First-principles data

| Crystal | Space group | Case | Method | Remark | Surface energy σ [J/m^2] | measured |
|---|---|---|---|---|---|---|
| alpha-elemental gallium | - | (001)-oriented surface, d_slab = 11.2 Å | rSCAN | doubtful: it includes the strain energy of another functional's geometry | 0.72 | Ga (Cmce): mean surface energy 0.77 J/m² (293 K) |
| rock-salt lutetium monobismuthide | Fm3̄m | (001)-oriented surface, d_slab = 6.2 Å | revPBE | doubtful: it includes the strain energy of another functional's geometry | 0.38 | - |
| Pt₂Si₃ | P6₃/mmc | (0001)-oriented surface, d_slab = 6.0 Å | DFT-PBE | doubtful: it includes the strain energy of another functional's geometry | 1.17 | - |
| TaNbC₂ | R3̄m | (112̄0)-oriented surface, d_slab = 4.7 Å | PET-OMAD-S (machine-learned potential) | - | 3.47 | - |
| YAlSi | Cmcm | (110)-oriented surface, d_slab = 7.5 Å | DFT (LDA) | doubtful: it includes the strain energy of another functional's geometry | 1.73 | - |
| wurtzite AlSb | P63mc | (11-20) surface, 8.7 Å film | PBEsol+D3(BJ) | doubtful: it includes the strain energy of another functional's geometry | 0.77 | - |
| NaTl-type LiZn | - | (111)-oriented surface, d_slab = 10.5 Å | DFT-PBE | - | 1.32 | - |
| NiCu₂ | Immm | (100)-oriented surface, d_slab = 5.0 Å | PET-OMat-S (machine-learned potential) | - | 1.96 | - |
| thallium pyrovanadate (Tl₄V₂O₇) | P3̄m1 | (101̄0)-oriented surface, d_slab = 15.8 Å | SevenNet-0 (machine-learned potential) | - | 0.17 | - |
| Mg₄SiGe | P4/mmm | (101)-oriented surface, d_slab = 3.6 Å | MACE-MPA-0+D3(BJ) (machine-learned potential) | - | 0.93 | - |
| titanium(IV) oxide (TiO₂) | Pnma | (001)-oriented surface, d_slab = 18.0 Å | Buckingham (force field) | - | 0.74 | TiO2 (rutile, P42/mnm): mean surface energy 2.2 J/m² (anhydrous surface) |
| M'-YTaO4 | P2/c | (010) surface, 5.4 Å film | MACE-MPA-0 (machine-learned potential) | - | 0.52 | - |
| cubic SbNa₃ | - | (110)-oriented surface, d_slab = 10.7 Å | r2SCAN+D3(BJ) | doubtful: it includes the strain energy of another functional's geometry | 0.52 | - |
| rock-salt indium mononitride | Fm3̄m | (110)-oriented surface, d_slab = 6.7 Å | DFT-PBE | - | 1.35 | - |
| ferroelectric sodium nitrite | - | (010)-oriented surface, d_slab = 10.8 Å | PBEsol+D3(BJ) | doubtful: it includes the strain energy of another functional's geometry | 0.50 | - |
| WMo | P2₁/m | (001)-oriented surface, d_slab = 20.7 Å | AM05 | doubtful: it includes the strain energy of another functional's geometry | 3.48 | - |